Computed values

At the r2SCAN+rVV10 level, Cs2Cu2GeBr6 in C2/m shows an energy separation ΔE to the next valence band of 0.18 eV. At the r2SCAN+rVV10 level, BiCaCl₆K in #163 shows an energy separation ΔE to the next valence band of 0.00 eV. At the r2SCAN+rVV10 level, AgGaMgTe₃ in #8 shows an energy separation ΔE to the next valence band of 0.44 eV. At the r2SCAN+rVV10 level, BeBr₆Rb₄ in #8 shows an energy separation ΔE to the next valence band of 0.00 eV. According to r2SCAN+rVV10, Na₃Se₈TeTm₃ in #166 has an energy separation ΔE to the next valence band of 0.51 eV. According to r2SCAN+rVV10, Ac₂ErRb₃Se₆ in #12 has an energy separation ΔE to the next valence band of 0.00 eV. According to r2SCAN, AsO₆TeTl in #149 has an energy separation ΔE to the next valence band of 1.13 eV. At the r2SCAN+rVV10 level, HfS₄Sr₂ in #55 shows an energy separation ΔE to the next valence band of 0.28 eV. At the r2SCAN level, Cs₂F₆Pb in #164 shows an energy separation ΔE to the next valence band of 0.00 eV. At the r2SCAN level, CuH₆RhSr in #149 shows an energy separation ΔE to the next valence band of 0.00 eV. According to r2SCAN, AuInS2 in R-3m has an energy separation ΔE to the next valence band of 0.65 eV. At the r2SCAN+rVV10 level, OSb₂Sr₄ in #11 shows an energy separation ΔE to the next valence band of 0.13 eV.